{"compound": "Ba₂CaCu₂HgO₆ (Hg1212)", "method": "DFT (r2SCAN)", "density [g/cm3]": 6.41, "E_compound − E_competing phases [meV per atom]": 0, "cohesive energy (E_coh) [eV/atom]": 4.51}
{"compound": "Mg₂Cu₃Zn", "space_group": "#166", "method": "DFT (r2SCAN)", "density [g/cm3]": 5.86, "E_compound − E_competing phases [meV per atom]": -6, "cohesive energy (E_coh) [eV/atom]": 2.94, "electronic density of states at the Fermi level N(E_F) [per eV per atom]": 0.36}